orthorhombic nickel germanide (space group Pnma), (0 1 0)-oriented surface, 3.4 Å film | r²SCAN | N(E) within ~0.4 eV of E_F 0.632 states/eV per atom
WSiC2 (space group P63mc), Al substituting for Si, 1 in 8 | GGA-PBEsol | N(E) within ~0.4 eV of E_F 0.366 states/eV per atom
Ti8C5 (space group R-3m), B_i^{0}, 26-atom cell | GGA-PBE | N(E) within ~0.4 eV of E_F 0.484 states/eV per atom
HfSn2Te3S2Se, two-dimensional crystal | GGA-PBEsol | N(E) within ~0.4 eV of E_F 0.249 states/eV per atom